DFT results

| crystal | case | functional | remark | result |
|---|---|---|---|---|
| interfacial N dangling bond backed by three Ga, with F added, in Si3N4 on the polar faces of Al0.25Ga0.75N | 1.0 Å into the Al0.25Ga0.75N from its (000-1) nitrogen-face interface with Si3N4 (interface 2) | HSE06 | one site in one model; the passivant doesn't stay bonded at the defect; the defect moves or rebonds away from this site; its depth differs with its charge; this method missed its lab check | 14N isotropic hyperfine interaction at the main spin-bearing atom, charge state -1 40.9 MHz |
| V_Al near the Al0.5Ga0.5N/GaN(0001) interface, with the Al0.5Ga0.5N pseudomorphic | interface 1 (Ga-polar (0001) GaN vs Al0.5Ga0.5N), 1.6 Å into Al0.5Ga0.5N, 4 N nearest neighbours | HSE06 | one site in one model; this method missed its lab check | 14N isotropic hyperfine interaction at the main spin-bearing atom, charge state -2 38.0 MHz |
| N on O's site near the interface of amorphous HfO2 on amorphous InGaZn4O7 | 5.5 Å into the amorphous HfO2 from interface 2, at a site bonded to 4 Hf | HSE06 | one site in one model; this method missed its lab check | 14N isotropic hyperfine interaction at the main spin-bearing atom, charge state +4 39.8 MHz |
| O_i near the SiO2/GaN(1-100) interface | host a-SiO2, depth from interface 1: 0.5 Å, bonded neighbors: 2 Si at q = 0, 2 Si at q = -2 | HSE06 | one site in one model; the defect moves or rebonds away from this site; this method missed its lab check | 14N isotropic hyperfine interaction at the main spin-bearing atom, charge state -1 58.9 MHz |